BaMn8O16 (space group P2/c, no. 13) / r²SCAN+U / shear modulus G 53 GPa / elastic modulus 140 GPa
Sc5O7 (space group C2/m, no. 12) / DFT (r2SCAN) / shear modulus G 89 GPa / elastic modulus 224 GPa
ordered Ta0.1875Nb0.8125 (space group Amm2, no. 38) / DFT (r2SCAN) / shear modulus G 28 GPa / elastic modulus 79 GPa
PrBi7Ti6O24 (space group P1) / DFT (r2SCAN) / shear modulus G 56 GPa / elastic modulus 139 GPa
Li2GeVO5 (space group P4/nmm, no. 129) / DFT (r2SCAN) / shear modulus G 56 GPa / elastic modulus 143 GPa
Zr4BN3 (space group Pm-3m, no. 221) / DFT (r2SCAN) / shear modulus G 159 GPa / elastic modulus 390 GPa
AgCdAlTe3 (space group Cm) / r²SCAN+rVV10 / shear modulus G 15 GPa / elastic modulus 40 GPa
ZnInAlO4 (space group Imma, no. 74) / DFT (r2SCAN) / shear modulus G 83 GPa / elastic modulus 216 GPa